Simulation summary

Mg-Pt-Pd-Au compound Mg4Pt2PdAu (R-3m) / BEEF-vdW / density of states within about 0.2 eV of the Fermi energy 0.359 states/eV per atom
HfSnSe2Te2 (C2/m), (100) slab, 12.4 Å film / HSE06 / calculated band-gap energy 0.00 eV